DD-RSH-CAM run on MgNiO2 (Pmmm), -4.5% uniaxial strain along [001] finished: calculated band gap = 5.46 eV
TASK run on MgHgTe2 (Pmn21), at the lattice parameters of MgCdTe2 finished: calculated band gap = 1.51 eV